With PBEsol, we obtain for the (001) surface of IrPTe [Pbca] (12.2 Å film) a specific surface energy of 0.89 J/m^2.

With r²SCAN, we obtain for a manganese-for-gallium substitution (Mn(Ga)) in hexagonal YGaO3 [P6_3cm] (substitution level 1/6) a total magnetic moment per cell of 4 μB and a largest local spin magnetic moment μ_spin of 3.377 μB.

With mBEEF, we obtain for V2MoS6 [C2/m] (remark: doubtful: it includes the strain energy of another functional's geometry) a heat of formation of -0.77 eV per atom.

With PBEsol, we obtain for RbInAs [C2/m] a calculated largest spacing between adjacent energy levels near the Fermi level of 0.375 eV and a calculated occupied-unoccupied gap of 0.375 eV.

With HSE06, we obtain for the (10-10) surface of AgCrTe2 [R-3m] (5.7 Å film) a calculated VBM–CBM gap of 0.00 eV.

With LDA, we obtain for CsTlTe [P3m1] a calculated Eg (direct) of 1.623 eV.

Calculations on La2Rh2Zn [C2/c] with PBEsol yield a softest optical mode frequency at q = 0 (negative if unstable) of 66.27 cm-1.

With PBEsol, we obtain for Ti substituting for Hf (site 2 of 3) in Hf3Ta2NbC6 [P3m1] (1 in 9) a substitution energy of 0.32 eV.

Calculations on a neutral interstitial boron atom (B(i)) in ScHfN2 [P6_3/mmc] (32 atoms per supercell) with PBEsol yield an electronic density of states near the Fermi level (within about 0.4 eV) of 0.235 states/eV per atom.

Calculations on CsRbMgFeH6 [P3m1] with LDA (remark: doubtful) yield a hole conductivity effective mass (directional harmonic mean) of 8.557 m_0.

Calculations on LaRh6Se8 [R-3] with PBEsol yield an electronic density of states near the Fermi level (within about 0.4 eV) of 0.476 states/eV per atom.

Calculations on the (001) surface of Na3Ca2TaO6 [Fddd] (9.8 Å film) with r2SCAN+rVV10 yield a specific surface energy of 1.24 J/m^2.

Calculations on the SrGeN2(001) surface [P2_1/c] (film thickness 10.5 Å) with HSE06 yield a VBM depth below vacuum of 3.80 eV.

Calculations on a sheet of Sn2SSe [Pmc2_1] (3-layer-thick film) with rev-vdW-DF2 yield a cleavage energy Ecl of 0.49 J/m^2.

Calculations on the TiIrZnGa(110) surface [F-43m] (film thickness 8.6 Å) with r²SCAN yield a WF of 4.52 eV.

Calculations on Sr3ScRhO6 [R-3c] with RS-DDH yield a calculated largest spacing between adjacent energy levels near the Fermi level of 4.730 eV and a calculated occupied-unoccupied gap of 4.730 eV.